Task: estimate the HSE06 result for Si on Hf's site next to Si on Hf's site in monoclinic HfO2 (space group P21/c) (charge -1, spin 1/2, about C1 symmetry, nucleus: O with 3 Hf at 2.09 to 2.15 Å, 2.75 Å from the atom with the most spin) (remark: this charge is never the stable one).
Answer: ¹⁷O A-tensor eigenvalue of smallest magnitude -50.2 MHz, ¹⁷O HFC principal value A$_{ii}$ (second largest in magnitude) -50.4 MHz, ¹⁷O principal hyperfine coupling constant (largest in magnitude) -70.7 MHz and core spin-polarisation contribution to A$_{iso}$(¹⁷O) 4.67 MHz

Task: estimate the r²SCAN result for AlAs (F-43m) at 6.25% Si occupancy of the Al site (1.4×10²¹ Si atoms per cm³) (periodic array of neutral dopants, at the undoped r2SCAN lattice, no spin-orbit coupling) (remark: not checked against measurements).
Answer: valence-band shift ΔE$_v$ relative to the undoped crystal, aligned at the host cores -0.058 eV, spectral weight P$_{Km}$(k) of the valence band edge state 99 %, Si character at the top of the valence band 0.7 %, host-core-aligned shift of the conduction band minimum (CBM) with doping -0.092 eV, unfolded weight at the conduction band edge E$_c$ 98 % and projection of the CBM state onto Si 7.3 %

Task: estimate the HSE06 on r2SCAN geometries result for Mn-doped 4H-SiC (P6₃mc, 3.0×10²¹ cm⁻³, 6.25% of Si sites substituted) (periodic array of neutral dopants, site beside 4 C (quasi-cubic), at the undoped r2SCAN lattice, site symmetry 3m, no spin-orbit coupling) (remark: not checked against measurements; another form is close in energy, and other methods may prefer it).
Answer: calculated lowest majority-spin in-gap impurity band centre, E − E$_{VBM}$ 1.13 eV, calculated bottom of the lowest majority-spin impurity band in the gap, above the valence band edge 0.87 eV, calculated top of the lowest majority-spin impurity band in the gap above the valence band edge 2.13 eV, electron filling of the lowest-lying majority-spin impurity band within the bandgap 89 %, Mn weight of the lowest majority-spin impurity band in the band gap 48 % and share on Mn's neighbours of the lowest majority-spin impurity band in the gap 30 %

Task: estimate the r2SCAN+rVV10 result for diamond(111), with one H on each top C atom, after replacing 9.1 H per nm² by F (0.88 nm² cell).
Answer: no. of broken back bonds (whole cell) 0

Task: estimate the DD-PBE0 on HSE06 geometries result for the Cl$_{\mathrm{O}}$-Y$_{\mathrm{Al}}$ complex in alpha-Al$_2$O$_3$ (space group R-3c) (charge 0, spin 1/2, about C1 symmetry, nucleus: Cl with 3 Al at 2.12 to 2.24 Å and 1 Y at 2.44 Å, part of the defect, 2.44 Å from the atom with the most spin) (remark: this charge is never the stable one; the isotropic part lacks core polarization).
Answer: ³⁵Cl isotropic hyperfine coupling constant 5.69 MHz and anisotropic ³⁵Cl hyperfine parameter b (A∥ = a + 2b) -1.13 MHz

Task: estimate the rev-vdW-DF2 result for the band of the antisymmetric C-H stretch of CH3 bonded to N (the lower in wavenumber of 2 such; 2 modes per cell) at the reacting site after the step Si-H* + Mo(NtBu)2(NMe2)2 → Si-Mo(NtBu)2(NMe2)* + HNMe2 on Si(100)-(2×1), with one H on each dimer atom (1.2 nm² cell) (remark: the product may have lower forms).
Answer: mean length of the bonds involved in the stretch 1.108 Å

Task: estimate the rev-vdW-DF2 result for an ordered monolayer of the phosphonic acid C18H39O3P (R-PO(OH)2 → RPO3H* + ½ H2, R = octadecyl) on bare Ir(111) surface (5.24 molecules per nm², 1 per cell) (remark: this kind of calculation missed its lab check; such tilts were far too large).
Answer: chain tilt angle from the surface normal 4 °

Task: estimate the r2SCAN on HSE06 geometries result for Cd on Sn's site in rutile SnO2 (space group P42/mnm) (charge 0, spin 1, about D2h symmetry, nucleus: Sn with 6 O at 2.04 to 2.07 Å, 2.04 Å from the atom with the most spin, mean of 2 alike) (remark: the isotropic part lacks core polarization).
Answer: a$_{iso}$(¹¹⁹Sn) 142 MHz and anisotropic part (A∥ − a)/2 of the ¹¹⁹Sn hyperfine interaction 0.66 MHz

Task: estimate the LAK on r2SCAN geometries result for an In atom (bonded to 5 O; 3.21 Å from the defect) at an O vacancy holding one H (charge -1; as H on metal; the missing O was bonded to 1 In, 2 Ga and 1 Zn; nearest metals Ga at 1.6 Å, Ga at 1.6 Å, Zn at 2.1 Å, In at 2.1 Å and In at 3.7 Å) in amorphous In-Ga-Zn oxide (In:Ga:Zn = 2:1:1) (remark: such values missed their lab check, which had only other elements; a learned potential made the glass; it may ionize in a larger cell; metals trap two of the electrons, and in HSE06 such forms are almost never as stable as charge +1).
Answer: ¹¹⁵In quadrupolar coupling constant C_Q -131 MHz

Task: estimate the PBEsol on rescaled r2SCAN geometries result for the bound N–vacancy pair, with the vacancy on the Al site, in Ni$_3$Al (space group Pm-3m) (N next to 5 Ni, one Ni atom moved from its own site to a site of Al) (remark: not checked against measurements; run without spin, though r2SCAN would give the crystal moments).
Answer: ZPE-uncorrected E$_{bind}$(N_i–vacancy) with attraction taken as positive 0.54 eV and zero-point-corrected vacancy binding energy E$_{bind}$ of interstitial N (ZPE from r2SCAN, positive when binding is favorable) 0.55 eV

Task: estimate the r²SCAN result for a Ga atom (bonded to 4 O; 3.40 Å from the defect) at an O vacancy holding one H (charge -1; as H on metal; the missing O was bonded to 1 In, 1 Ga and 2 Zn; nearest metals Zn at 1.9 Å, Zn at 2.0 Å, Ga at 2.2 Å, In at 2.2 Å and Ga at 3.4 Å) in amorphous indium gallium zinc oxide with an atomic ratio of In:Ga:Zn = 1:4:1 (remark: such values missed their lab check; a learned potential made the glass; metals trap two of the electrons, and in HSE06 such forms are almost never as stable as charge +1; includes a lasting rearrangement of the glass; the sign means little, as η is near 1).
Answer: C_Q(⁷¹Ga) -7.9 MHz and η$_Q$ 0.91

Task: estimate the r2SCAN + harmonic transition-state theory result for Cl migration by the interstitial mechanism in Ti2AlN (space group P63/mmc) (in the fastest direction, within the (001) plane, under 1 bar each of HCl and H2, as if the solution stayed dilute and no compound formed) (remark: not checked against measurements; one saddle of the network is mostly a move of host atoms, with an assumed prefactor).
Answer: log₁₀[Φ/(atoms m⁻¹ s⁻¹)] at 100 °C -42.7, log₁₀[Φ/(atoms m⁻¹ s⁻¹)] at 400 °C -16.1 and log₁₀[Φ/(atoms m⁻¹ s⁻¹)] at 800 °C -3.7

Task: estimate the r²SCAN result for an In atom (bonded to 5 O; 2.68 Å from the defect) at interstitial H (charge +1; as a hydroxyl; nearest metals Zn at 2.4 Å, Zn at 2.5 Å, In at 2.7 Å, In at 2.7 Å and Zn at 3.0 Å) in amorphous ternary oxide containing indium and zinc in a mole ratio of 1 to 2 (remark: not checked against measurements; a learned potential made the glass; without the cell's charged background, about 0.2 eV higher per unit of positive charge; with the core hole its sign may differ).
Answer: In 1s binding energy shift in the initial-state approximation, relative to the In mean in the pristine film 0.24 eV and initial-state In 1s core-level shift (CLS) from the same atom's binding energy in the pristine structure -0.03 eV

Task: estimate the rev-vdW-DF2 result for the transition state for diffusion of N into the Si-terminated C49-TiSi2(021) surface (axes a < c < b, the most weakly bound atom of an adsorbed layer of 9.8 N atoms/nm² (8 per cell), with the others left on the surface, between its most stable site on the surface and that up to 2.37 Å deep) (remark: the real surface would probably be partly covered by its own adatoms; the layer reconstructs the surface, and other reconstructions may be lower; the highest saddle may be that of a move along the surface).
Answer: height h of N above the top atoms of the bare surface 0.46 Å, nearest-neighbor N–Si distance 1.71 Å, nearest-neighbor N–Ti distance 2.14 Å, nearest-neighbor N–N distance between this atom and the rest of the layer 2.55 Å and atoms-in-molecules (AIM) charge of nitrogen -1.96 e

Task: estimate the PBEsol ΔSCF on r2SCAN geometries result for Pd on Si's site in zinc-blende SiGe (space group F-43m) (an ordered alloy, charge -2, atom: Ge with 3 Si at 2.35 to 2.40 Å and 1 Pd at 2.39 Å, 2.4 Å from the defect) (remark: such values missed their lab check; the ground state's spin is unsure; one k-point can split like atoms by about 0.3 eV).
Answer: Ge 2p core-level shift relative to the perfect crystal -1.14 eV

Task: estimate the PBEsol result for wurtzite GaN co-doped with Zn (4.17% of cation sites) and Ge (4.17% of cation sites) (stress-free, one quasi-random Ga44Zn2Ge2N48 cell, lowest unconstrained path found for polarization reversal in 48 formula units) (remark: not checked against measurements).
Answer: ferroelectric switching barrier 113.1 meV per formula unit

Q: What does BEEF-vdW on rev-vdW-DF2 geometries give for an ordered monolayer of the carboxylic acid C7HF5O2 (R-COOH → RCOO* + H*, R = pentafluorophenyl, H* on a surface anion) on bare monoclinic ZrO$_2$(-111) substrate (remark: not checked against measurements; a small difference, which magnifies errors)?
A: The reaction energy ΔE$_r$ per molecule inserted into the monolayer (from 2.25 to 3.38 molecules/nm², negative if downhill) is -2.3 eV.

Task: estimate the r²SCAN result for a suspended 1.16 nm diameter [2-1-10]-oriented nanowire of Cu$_2$Al$_3$ (space group P-3m1) (30 atoms per repeat, as Al18Cu12) (remark: this method missed its lab check on elements' work functions; magnetic here, unlike the bulk, perhaps spuriously).
Answer: electron work function 4.30 eV

Task: estimate the LC-ωPBE-D3(BJ)/SMD//B3LYP-D4 result for HF$_2$⁻-mediated Hf–O bond scission in the HfO$_2$ model cluster HfF$_3$-OHf(OH)$_3$ in water (3 further explicit waters, etchant at 1 mol/L, a path on which the metal first binds the new group) (remark: this method missed its lab check; includes the metal's uptake of water; the metal may hold too few waters; forms with a further bridge, which can be much lower, were left out).
Answer: G(product complex) − G(separated reactants) at 25 °C -184.4 kJ/mol

Q: What does PBEsol on HSE06 geometries give for Mg on Si's site next to interstitial C in 4H-SiC (space group P63mc) (4H polytype, charge -1, spin 1/2, on the quasi-cubic site of Si, about Cs symmetry, nucleus: C with 3 Si at 1.82 Å and 1 Mg at 2.05 Å, 2.95 Å from the atom with the most spin, mean of 2 alike)?
A: The isotropic ¹³C hyperfine coupling constant is 7.74 MHz, the axial component b of the carbon-13 hyperfine tensor (A∥ = a + 2b) is 1.47 MHz and the net unpaired spin inside the atomic Voronoi polyhedron is 0.013 electrons.

Task: estimate the result of a mean-field microkinetic model on rev-vdW-DF2 (worse than guessing on published processes) for thermal ALD of CoSi on Co/Si-terminated CoSi(100) from Co(iPr-amd)2, then SiHCl3, then H2 (doses: 10 Pa for 2 s then 100 Pa for 10 s then 100 Pa for 10 s, with 5 s purges, iPr-amd: N,N'-diisopropylacetamidinate) (remark: this model missed its lab check; growth from the precursor alone may be false; the precursor already loosens a ligand as it lands; the model has no sink for the precursor's carbon, so any that stays limits growth; some by-products' volatility is assumed; unlimited, CVD-like growth from an endless supply of gas, off the film's composition, with solid C favoured).
Answer: net number of Co atoms deposited per unit area per cycle at 100 °C 0.51 atoms/nm², net number of Si atoms deposited per unit area per cycle at 100 °C 0.021 atoms/nm², net number of Co atoms deposited per unit area per cycle at 400 °C 1.2 atoms/nm² and net number of Si atoms deposited per unit area per cycle at 400 °C 0.28 atoms/nm²

Task: estimate the PBEsol on HSE06 geometries result for Mg on Ga's site next to S on O's site in beta-Ga2O3 (space group C2/m) (charge 0, spin 1/2, on the O site with 3 Ga at a mean 1.91 Å and the Ga site with 6 O at a mean 2.00 Å, about C1 symmetry, nucleus: Ga with 4 O at 1.82 to 1.88 Å, 2.89 Å from the atom with the most spin) (remark: this charge is never the stable one; the isotropic part lacks core polarization).
Answer: A$_{iso}$(⁶⁹Ga) -32.6 MHz and anisotropic part (A∥ − a$_{iso}$)/2 of the ⁶⁹Ga hyperfine interaction -0.70 MHz

Q: What does r²SCAN give for F_O in amorphous In-Ga-Zn-O (In:Ga:Zn = 10:1:1) (at an O site originally bonded to In at 2.01 Å, In at 2.12 Å, In at 2.14 Å) (remark: a learned potential made the glass; not checked against measurements; one site in one model)?
A: The Fermi level, counted upwards from the conduction band minimum, at which the ion takes two electrons and parts into a neutral O vacancy and a distant ion (charge +1) is 0.72 eV.

Q: What does HSE06 give for Ni on Hf's site in HfSiO4 (space group I41/amd)?
A: The Ni–O nearest-neighbour bond length for charge +2 is 1.79 Å, the displacement of Ni from the lattice site in charge state +2 is 0.50 Å, the Ni–O nearest-neighbour bond length for charge +1 is 1.92 Å, the displacement of Ni from the lattice site in charge state +1 is 0.46 Å, the Ni–O nearest-neighbour bond length for charge -1 is 1.98 Å and the displacement of Ni from the lattice site in charge state -1 is 0.21 Å.